Calculated properties

formula, space group, case, functional, result
B11 TiAu, "P4/nmm, no. 129", "substitutional platinum on the gold site, 1 in 16", DFT (r2SCAN), "cell parameter a 3.325 Å; unit-cell parameter c 6.071 Å; doped-site bond distance d_avg, averaged over the 14 nearest neighbours 2.974 Å; volume change per atom -0.305 %"
Hf2Zr2CN, Cmmm, "O substituting for N, 1 in 4", DFT (r2SCAN), "cell parameter a 7.589 Å; lattice parameter b 7.699 Å; unit-cell parameter c 3.325 Å; doped-site bond distance d_avg, averaged over the 6 nearest neighbours 2.285 Å; volume change per atom -0.167 %"
Ba2CuO3, "Immm, no. 71", "substitutional fluorine on the oxygen site (next to 2 Cu), 1 in 15", DFT (r2SCAN), "cell parameter a 3.777 Å; lattice parameter b 4.261 Å; unit-cell parameter c 12.90 Å; doped-site bond distance d_avg, averaged over the 2 nearest neighbours 2.329 Å; volume change per atom 1.656 %"
NbMnFeAl, "F-43m, no. 216", -, DFT-PBEsol, cell parameter a 5.886 Å; density 7.513 g/cm3; nearest-neighbor distance averaged over all atoms 2.549 Å; shortest interatomic contact 2.549 Å